First-principles data

With MS2, we obtain for hexagonal NbP₂ in P6/mmm, no. 191 a DOS within ~0.2 eV of E_F of 0.664 states/eV per atom and a mean Fermi velocity ⟨v_F⟩ of 6.316 10⁵ m/s. Calculations on In5AsSb4 in Cmmm with r²SCAN yield a DOS within ~0.2 eV of E_F of 0.439 states/eV per atom.